Task: estimate the HSE06 ΔSCF on r²SCAN+rVV10 geometries result for a surface As atom (bonded to Ga, and to N of the adsorbate; 0.1 Å above the adsorbate-free surface's top heavy atom) beside reacted NF3 (split into FN (on As and Ga) and 2 × F (on Ga)) on clean GaAs(110) surface (adsorption density 0.74 nm⁻²) (remark: its lab check passed, but had no case like this; its calibration, in a metal, may not carry over; other products may be lower; less sure, as electrons probably drifted into a level that the hole pulls down).
Answer: EB(As 3d5/2) (adsorbate-free surface E_vac = 0, calibrated to one experimental line) 46.74 eV

Task: estimate the HSE06 ΔSCF on r²SCAN+rVV10 geometries result for a surface As atom (bonded to Ga, and to O and Ru of the adsorbate; 1.5 Å above the adsorbate-free surface's top heavy atom) beside intact adsorbed RuO4 on clean In0.5Ga0.5As(110) surface (adsorption density 0.69 nm⁻²) (remark: its lab check passed, but had no case like this; the alloy is an ordered stand-in; its calibration, in a metal, may not carry over; a bond of the surface opens; less sure, as electrons probably drifted into a level that the hole pulls down).
Answer: EB(As 3d5/2) (adsorbate-free surface E_vac = 0, calibrated to one experimental line) 47.04 eV

Q: What does HSE06 ΔSCF on r²SCAN+rVV10 geometries give for a surface As atom (bonded to 3 In, and to W of the adsorbate; 0.4 Å below the adsorbate-free surface's top heavy atom) beside the adsorbed product of the step WF6 → WF5* + F* on bare InAs(110) (coverage 0.64 per nm²) (remark: its lab check passed, but had no case like this; its calibration, in a metal, may not carry over; the product may have lower forms; less sure, as electrons probably drifted into a level that the hole pulls down)?
A: The EB(As 3d5/2) (adsorbate-free surface E_vac = 0, calibrated to one experimental line) is 45.77 eV.